Simulation summary

Re(0001) with a terrace Br density of 3.8 per nm², etch step *ReBr + *Br → ReBr2(g) (the Re is an adatom, and takes Br from the terrace), 1.05 nm² cell by r²SCAN+rVV10 => interatomic Re-Br distance in the activated complex (bond made by the reaction) 2.64 Å, Re–Br separation at the saddle point (shortest of 3 bonds broken in the reaction) 3.13 Å, Re–Br separation at the saddle point (longest of 3 bonds broken in the reaction) 4.95 Å, lower bound on the imaginary frequency of the first-order saddle point 32 cm-1